First-principles data

When the (100) surface of orthorhombic ZnGeN2 (Pna21) (8.2 Å film) is calculated with PBEsol+D3, the ionisation energy is 5.65 eV.